When the calcium bismuth oxide Ca₇Bi₃O₂ (space group I4/mmm) (biaxial ε∥ = +1.6%, (001) plane) is calculated with PET-OMat-S (machine-learned potential), the V/N is 26.1 Å³/atom.